DFT results

r2SCAN predicts that a Ga atom (bonded to 4 O; 2.65 Å from the defect) at interstitial H (charge -1; as H on metal; nearest metals Ga at 1.7 Å, Zn at 1.9 Å, Ga at 2.4 Å, Ga at 2.6 Å and Ga at 3.2 Å) in amorphous InGaZnO4 (cooled at 3 K/ps) (remark: such values missed their lab check; a learned potential made the glass; usually not the lowest form at this charge) has a quadrupole coupling C_Q of ⁷¹Ga of 18.3 MHz and a field-gradient asymmetry η of 0.60.